Computed values

With hybrid DFT (HSE06), we obtain for a freestanding sheet of Br3 Cl3 Co2 a calculated band gap of 2.93 eV.